Q: What does DFT-PBEsol give for Ba3IrMn2O9 in R3m?
A: The largest single-site spin moment (m_max) is 2.237 μB.

Task: estimate the DFT-PBEsol result for orthorhombic copper cobalt tin sulfide in Fmm2 (+1% biaxial strain parallel to (001)).
Answer: largest single-site spin moment (m_max) 1.860 μB, energy difference ΔE with respect to the unstrained lattice 0.949 meV per atom and average in-plane stress (tensile positive) 0.870 GPa